## quartz (SiO2) (P3_221), Pt_i, charge +2, atom: Si with 4 O at 1.57 to 1.70 Å, 2.7 Å from the defect
r2SCAN results
Bader charge of Si (ground state): 3.22 e
change in the Bader charge of Si (from the perfect crystal): -0.01 e